PBEsol+D3(BJ) run on monoclinic LiCdInSe3 (space group Cm) (remark: doubtful: it includes the strain energy of another functional's geometry) finished: enthalpy of formation = -0.71 eV per atom
DFT (r2SCAN) run on PbHfSiO5 (space group C2/c), -1.5% biaxial strain in the (100) plane finished: distance from oxygen to the furthest atom in its first coordination sphere = 1.973 Å, (100) out-of-plane strain = 0.632 %
evGW0@r2SCAN run on In4Ga2P5As (space group P3m1), +4.5% uniaxial strain along [1-100] finished: calculated band gap = 0.69 eV
r2SCAN+rVV10 run on orthorhombic HfNi3 (space group Pmmn), on the lattice of NbNi3 finished: density of states within about 0.2 eV of the Fermi energy = 0.443 states/eV per atom
PBEsol+DMFT run on Mo3VS8 (space group P-6m2), at 1.5 GPa finished: highest long-lived on-site d-electron moment in the paramagnetic (PM) phase = 0.456 μB, largest equal-time local magnetic moment of any d shell = 1.812 μB, quasiparticle mass enhancement factor m*/mb = 1.411
r2SCAN+D3(BJ) run on monoclinic ordered GaSe0.5S0.5 (space group P2_1/m) finished: E − E(P2/m ordering) = 0.869 meV/atom
DFT (r2SCAN) run on cubic Cr7Ge (space group Pm-3) finished: density of states within about 0.2 eV of the Fermi energy = 0.759 states/eV per atom
DFT (r2SCAN) run on orthorhombic Nb2Fe3Pt3 (space group Pmmm) finished: density of states within about 0.2 eV of the Fermi energy = 0.503 states/eV per atom, spin polarization ratio near the Fermi energy = -58.13 %, max. atomic spin moment ms = 2.754 μB